First-principles data

| Compound | Space group | Case | Theory | N(E) within ~0.2 eV of E_F [states/eV per atom] |
|---|---|---|---|---|
| rhombohedral Ni3PSn2Cl | R3m | +2% axial strain along [11-20] at fixed cross-section | vdW-DF-C09 | 0.509 |